Simulation summary

- freestanding (111)-oriented monoclinic ZrO2 (P21/c) thin film with a thickness of 6 cation layers, clean, 1 Ti-for-Zr substitution per surface cell of 49 Å², dopants in the outermost cation layer: PBEsol on r2SCAN+rVV10 geometries (remark: not checked against measurements) solution energy with chemical potentials set by rutile TiO2 and m-ZrO2 -0.032 eV per Ti, doping-induced shift of the dopant-side vacuum level relative to the far-side vacuum level 0.28 eV